Simulation summary

| Formula | Case | Theory | Remark | Result |
|---|---|---|---|---|
| the reaction CHCHCHCHC* + O* → CHCCHCHC* + OH* on W(110) | - | harmonic transition-state theory on RPBE//rev-vdW-DF2 | - | 200 °C forward rate constant per site at unit coverages, log10(k/s⁻¹) -2.9; 300 °C forward rate constant per site at unit coverages, log10(k/s⁻¹) -0.1; 400 °C forward rate constant per site at unit coverages, log10(k/s⁻¹) 1.9; lg(k_rev/s⁻¹) at 300 °C, site-normalised, unit coverages 4.0 |
| elementary step CH3NC* → CH2NC* + H* at the Co/Si-terminated (100) surface of CoSi | - | harmonic transition-state theory on RPBE//rev-vdW-DF2 | - | decadic logarithm of the forward rate coefficient in s⁻¹ at 200 °C -2.8; decadic logarithm of the forward rate coefficient in s⁻¹ at 300 °C -0.4; decadic logarithm of the forward rate coefficient in s⁻¹ at 400 °C 1.3; lg(k_rev/s⁻¹) at 300 °C, site-normalised, unit coverages 9.0 |
| *H2O + *Cl → *HCl + *OH on Mo(111) | - | harmonic transition-state theory on r2SCAN+rVV10//rev-vdW-DF2 | the same calculation in rev-vdW-DF2 missed its lab check on barriers; freeing the products takes more than this barrier; a lower minimum lies just before the saddle; only an estimate, as no saddle converged; a reactant or product has no intact minimum | 200 °C forward rate constant per site at unit coverages, log10(k/s⁻¹) -2.8; 300 °C forward rate constant per site at unit coverages, log10(k/s⁻¹) 0.1; 400 °C forward rate constant per site at unit coverages, log10(k/s⁻¹) 2.1 |
| BH2N(C(CH3)(NCH(CH3)2))(CH(CH3)2)* → iPr-amd* + BH2* on Co(0001) | iPr-amd: N,N'-diisopropylacetamidinate | harmonic transition-state theory on RPBE//rev-vdW-DF2 | the reactant is unbound in this method, so this means little | decadic logarithm of the forward rate coefficient in s⁻¹ at 200 °C 2.9; decadic logarithm of the forward rate coefficient in s⁻¹ at 300 °C 4.7; decadic logarithm of the forward rate coefficient in s⁻¹ at 400 °C 6.1 |